r2SCAN ΔSCF on r2SCAN+rVV10 geometries predicts that a Cl atom (in BCl2; bonded to B; one of 2 alike) of the adsorbed product of the step N-H* + BCl3 → N-BCl2* + HCl on β-Si3N4(0001) termination carrying 6.0 NH2 + 6.0 NH per nm² (adsorption density 0.67 nm⁻²) (remark: not checked against measurements; the product may have lower forms) has a Cl 2p3/2 XPS chemical shift referenced to the Cl atom bonded to B in the free BCl3 molecule of -2.69 eV, a Cl 2p3/2 XPS shift due to initial-state effects, relative to B-bound Cl in BCl3 vapor of -1.61 eV and a final-state component ΔE_final of the Cl 2p3/2 shift from Cl bonded to B in BCl3 gas of -1.08 eV.
r2SCAN ΔSCF gives a substitutional O dopant neighboring a substitutional Sn dopant (O_C–Sn_C) in diamond (C) (charge 0, atom: C with 3 C at 1.49 to 1.56 Å and 1 Sn at 2.24 Å, 2.2 Å from the defect) (remark: such values missed their lab check) a binding-energy shift of the C 1s photoemission peak from its position in the defect-free material of -2.41 eV, an initial-state term of ΔEB(C 1s) (defective minus perfect crystal) of -2.05 eV and a final-state relaxation contribution to the C 1s BE shift from the perfect-lattice value of -0.36 eV.
optB88-vdW//rev-vdW-DF2 predicts that CH3CH2O adsorbed on Ru(0001) (remark: the same calculation in rev-vdW-DF2 missed its lab check) has a reaction energy to form it from the gases CH4, H2O and H2 of 0.62 eV.
HISS gives a substitutional Sn dopant neighboring a Si vacancy (Sn_Si–V_Si) in Si (total magnetic moment 1 μB for q = -1 and 0 μB for q = -2) (remark: it has rearranged away from the named sites; such values missed their lab check) a vertical transition energy for radiative electron capture, initial charge state -1 of 0.21 eV, a vertical optical transition energy for electron ionization at q = -2 of 0.33 eV, a vertical emission energy for recombination of a valence band hole with the defect in charge state -2 of 1.08 eV and a vertical excitation energy from the VBM to the defect level, initial charge state -1 of 1.20 eV.
r2SCAN+rVV10 gives SiMe3(OMe) adsorbed on a free monolayer of MoS2 (associative (non-dissociative) adsorption at 0.72 nm⁻²) a deformation energy of the substrate of 0.00 eV, an adsorbate distortion energy of 0.01 eV, an interaction energy (E_int) of the distorted fragments, adsorbate and surface of -0.44 eV and a non-local dispersion part of the adsorption energy of -0.34 eV.
RPBE predicts that the Σ7 (312) twin boundary in B20 CoSi (remark: not checked against measurements) has a W_sep (work of separation) of 3.10 J/m².
r2SCAN predicts that an O atom (bonded to 1 In and 2 Ga; 2.75 Å from the defect) at an O vacancy (charge +2; the missing O was bonded to 1 In and 2 Ga; nearest metals Ga at 2.1 Å, Ga at 2.3 Å, Ga at 2.5 Å, In at 2.9 Å and Ga at 2.9 Å) in non-crystalline In–Ga–Zn oxide with [In]:[Ga]:[Zn] = 1:4:1 (remark: not checked against measurements; a learned potential made the glass; without the cell's charged background, about 0.2 eV higher per unit of positive charge; with the core hole its sign may differ) has an O 1s BE shift (initial state only) vs. mean O BE of the defect-free film of 0.35 eV and an initial-state ΔBE(O 1s) vs. the same atom without the defect of 0.37 eV.
r2SCAN-D4//ωB97X-D3(BJ) gives the gas-phase dissociative ionization e⁻ + SiMe2(OSiMe3)2 → (CH3)2SiOSi(CH3)2OSi(CH3)3 + CH3⁺ + 2 e⁻ (parent molecule: octamethyltrisiloxane) (remark: not checked against measurements) a thermochemical threshold at 0 K of 13.83 eV.
PBEsol on HSE06 geometries gives F substituting for O neighboring a N interstitial defect (F_O–N_i) in m-HfO2 (charge +1, spin 1/2, on the O site with 3 Hf at a mean 2.08 Å, about C1 symmetry, nucleus: F with 3 Hf at 2.15 to 2.26 Å and 1 O at 2.45 Å, part of the defect, 2.54 Å from the atom with the most spin) (remark: this charge is never the stable one) an integrated spin magnetization in the atom's Voronoi volume of 0.003 electrons.
PBE0-D3(BJ)//ωB97X-D3(BJ) gives gas-phase ligand exchange between Si(OCH3)4 and BH3 to form SiH(OCH3)3 and BH2OCH3 (remark: not checked against measurements) a H(products) − H(reactants) at 298 K of -39.9 kJ mol⁻¹.
scalar-relativistic r2SCAN predicts that an isolated pair of neutral Ca and Pb atoms (lowest electronic state found, spin-unrestricted) has a net number of unpaired electrons at 0.3 Å of 2, a net number of unpaired electrons at 0.35 Å of 2, a net number of unpaired electrons at 0.4 Å of 2, a net number of unpaired electrons at 0.45 Å of 2, a net number of unpaired electrons at 0.5 Å of 2 and a net number of unpaired electrons at 0.6 Å of 2.
r2SCAN gives antipolar orthorhombic (Pbca) Hf0.5Zr0.5O2 with Ge on 6.25% of the cation sites (clamped to the polar phase's (111) plane at +2% biaxial strain, in its own lowest orientation, one quasi-random Hf15Zr15Ge2O64 cell) (remark: not checked against measurements) a shortest lattice parameter of the pseudocubic cell of 5.073 Å, a pseudocubic lattice parameter bpc, with apc ≤ bpc ≤ cpc of 5.092 Å and a pseudocubic long-axis length of 5.288 Å.
LAK on r2SCAN geometries predicts that a Ga atom (neighbours O at 1.85, 1.87 and 1.89 Å; nearest metal Zn at 2.84 Å; 1.78 Å from the defect) with the most spin in its sphere at an O vacancy (charge +1; the missing O was bonded to 2 Ga and 1 Zn; nearest metals Zn at 1.8 Å, Ga at 1.8 Å, Ga at 2.8 Å, Ga at 3.7 Å and In at 3.9 Å) in amorphous InGaZnO4 of low density (5.24 g/cm³) (remark: not checked against measurements; a learned potential made the glass; the isotropic part lacks core polarization; this form is never the stable one in HSE06) has an isotropic average Tr(A)/3 of the ⁶⁹Ga hyperfine tensor of 2156 MHz, a smallest-magnitude principal value of the ⁶⁹Ga hyperfine tensor of 2082 MHz, a ⁶⁹Ga hyperfine coupling Ayy (intermediate-magnitude principal value) of 2082 MHz and a ⁶⁹Ga HFC tensor principal value of greatest magnitude of 2304 MHz.
scalar-relativistic r2SCAN gives an isolated neutral H–Sn atom pair (lowest electronic state found, unrestricted calculation) a net number of unpaired electrons at 0.05 Å of 3, a net number of unpaired electrons at 0.07 Å of 3, a net number of unpaired electrons at 0.1 Å of 3, a net number of unpaired electrons at 0.125 Å of 3, a net number of unpaired electrons at 0.15 Å of 3 and a net number of unpaired electrons at 0.2 Å of 3.
PBE0-D3(BJ) predicts that the gas-phase reaction W(OtBu)6 + H2O → W(OH)(OtBu)5 + tBuOH (remark: not checked against measurements) has a molar enthalpy of reaction, Δ_rH_m, at 298 K of -0.5 kJ mol⁻¹ and a reaction entropy ΔSr (298 K, 1 bar) of 49 J/(mol K).
r2SCAN+rVV10 gives the reaction Ta(NMe2)5 → C10H29N5Ta* + H* (by C-H scission; Ta(NMe2)5 = pentakis(dimethylamido)tantalum) at a full inhibitor layer of acetic acid (bound by AcOH → C2H3O2* + ½ H2; 6.7 per nm²) on clean (111) surface of copper (1.48 nm² of surface per supercell) (remark: not checked against measurements; a product has no bond to the surface, and might desorb; the inhibitors move aside, over an unknown barrier) a reaction energy with the products still adsorbed, referenced to the separated reactants of 1.16 eV.
r2SCAN predicts that a Ta atom (bonded to 5 N at 2.15 to 2.29 Å and 2 Ta at 2.73 Å; in the electrode's outer plane) in a stack of amorphous SiO2 between TaN(001) electrodes with 4.0 more O per nm² (remark: one small model of the interface) has a topological (Bader) charge of Ta in the ground state of 1.73 e.
ωB97M-V//ωB97X-D3(BJ) gives gaseous SiF3(OPh) (name: trifluoro(phenoxy)silane) (remark: the ion is at best metastable) a r_rms of the extra electron's orbital in the relaxed anion of 1.8 Å.
PBEsol predicts that vacancies created by randomly removing Si atoms in Pt2Si [I4/mmm, no. 139] (defect-to-lattice-site ratio 6.1:100, corresponding to 18% of the silicon positions) (remark: even the perfect host changes shape in PBEsol, so it may not keep this structure) has a typical nearest-neighbor distance d(Si–Si) of 3.88 Å, a typical dNN(Si→Pt) of 2.40 Å and a typical nearest-neighbor distance d(Pt–Pt) of 2.73 Å.
PBE0-D3(BJ)//ωB97X-D3(BJ) predicts that the gas-phase ion-pair formation e⁻ + SiH2Et → SiHEt⁺ + H⁻ + e⁻ (remark: not checked against measurements) has a thermochemical threshold at 0 K of 10.23 eV.
rev-vdW-DF2 predicts that conversion of the ring species cyclo[C(CH2CH3)CH2CH2CH2CH]* to cyclo[C(CH2CH3)CH2CH2CHCH]* with release of H* onto Ir(211) has a C-H bond length in the transition state (breaking bond) of 1.45 Å, a ν_imag of the transition state (magnitude, slab frozen) of 718 cm^-1, a net charge on the adsorbate at the saddle point (Bader partitioning) of 0.03 e and a ZPE difference between transition state and initial state of -0.12 eV.
r2SCAN+rVV10 predicts that octafluorocyclobutane adsorbed on hydroxylated monoclinic ZrO2(-111), with 4.5 bridging OH per nm² (associative (non-dissociative) adsorption at 0.75 nm⁻²) has a d_min(F_ads-Zr_surf) of 2.64 Å and a largest Δr(C–F) upon adsorption of 0.021 Å.
TASK on r2SCAN geometries predicts that the intrinsic stacking fault on (111) in ZnSe [F-43m] (repeated every 46 Å) (remark: not checked against measurements; a shift away from the gap comes only from the repetition) has a calculated band-gap shrinkage of -0.006 eV, a valence band maximum relative to that of the perfect crystal of 0.005 eV and a conduction band offset relative to the perfect crystal (positive upward) of 0.011 eV.
r2SCAN predicts that Sn substituting for In (Sn_In) in InAs (defect charge of +1) (remark: the host's gap nearly or wholly closes in this functional) has an on-site IFC of Sn (isotropic) of 9.6 eV/Å².
r2SCAN+rVV10 predicts that SiH3 adsorbed on α-cristobalite SiO2(101) with 2.4 OSiMe3 and 2.4 OH per nm² (coverage 0.61 per nm², intact) (remark: distant slab atoms move, so it may depend on the cell's size; one of several forms of this termination; at best metastable, as a reacted form is lower in r2SCAN+rVV10) has a shortest nonbonded Si···H distance between adsorbate Si and surface H of 2.90 Å and a largest Δr(Si–H) upon adsorption of 0.003 Å.
r2SCAN gives a Ga atom (bonded to 4 O; 3.09 Å from the defect) at interstitial H (charge -1; as a hydroxyl; nearest metals In at 2.6 Å, In at 2.6 Å, Ga at 2.7 Å, Zn at 2.8 Å and In at 3.1 Å) in non-crystalline In–Ga–Zn oxide with [In]:[Ga]:[Zn] = 3:1:2 (remark: such values missed their lab check; a learned potential made the glass; it may ionize in a larger cell; metals trap two of the electrons, and in HSE06 such forms are almost never as stable as charge +1) a ⁷¹Ga quadrupole coupling constant (C_Q) of -17.2 MHz and an EFG asymmetry parameter η of 0.52.
LDA predicts that wurtzite AlN alloyed with Ga at 66.7% of the cation sites (cell and ions relaxed to zero stress, one Ga32Al16N48 SQS cell, single ferroelectric domain) (remark: not checked against measurements) has a piezoelectric tensor element e33 of 1.02 C m⁻², a piezoelectric tensor element e31 of -0.52 C m⁻², a piezoelectric tensor element e15 of -0.35 C m⁻² and a thin-film piezoelectric stress constant e31,f (clamped) of -0.78 C m⁻².
a collision-limit estimate on CCSD(T)//PBE0-D3(BJ) predicts that the gas-phase reaction Ru(PhEt)(cod) → Ru(PhEt) + cod (PhEt: ethylbenzene, cod: 1,5-cyclooctadiene) (remark: not checked against measurements) has a log10 of an upper bound on the high-pressure rate constant in s⁻¹ at 200 °C of -21.7, a log10 of an upper bound on the high-pressure rate constant in s⁻¹ at 300 °C of -14.1 and a log10 of an upper bound on the high-pressure rate constant in s⁻¹ at 400 °C of -8.8.
LDA predicts that vacancy-compensated La-doped Pca2₁ Hf0.5Zr0.5O2, La on 12.5% of cation sites and vacancies on 3.12% of O sites ((111) film, 0% epitaxial strain, one Hf14Zr14La4O62 SQS supercell) (remark: not checked against measurements; the polar phase is strongly distorted) has a mean static k value at fixed strain of 28.2, an out-of-plane static dielectric constant at fixed strain of 26.4, a mean high-frequency relative permittivity of 5.23, an εa at fixed strain (static, long axis) of 23.3, a clamped static relative permittivity along b of 27.6 and a static k value along the polar c axis at fixed strain of 33.6.
r2SCAN+rVV10//rev-vdW-DF2 predicts that Mn5Si3-type Zr5Si3 has a formation enthalpy at 298 K including harmonic vibrational contributions of -0.893 eV atom⁻¹.
r2SCAN+rVV10 predicts that the reaction Si-CH3 + H2 → Si-H + CH4 of one molecule with one Si-CH3 bond in hydrogenated amorphous silicon carbide (a-SiC:H, 42 at.% H, Si40C44H60 cell) (at one 1.89 Å bond picked for a low transition state, with the attacked Si bonded to 3 C and 1 Si, and the leaving C to 3 H and 1 Si at angles of 107°, 107° and 119° to the bond, at the transition state) (remark: the glass is a bond-switching model; other bonds change too) has a Bader effective charge of the Si being attacked of 1.99 e, a net Bader charge on the departing C of -0.43 e, an atoms-in-molecules (AIM) net charge of the molecule's attacking hydrogen of -0.50 e and a net Bader charge on the transferring H of 0.09 e.
PBE0-D3(BJ) predicts that gaseous AlCl has an Al-Cl bond length (central atom to ligand) of 2.147 Å, an IAO partial charge of the central Al atom of 0.40 e and an atoms-in-molecules (AIM) charge of the central Al atom of 0.85 e.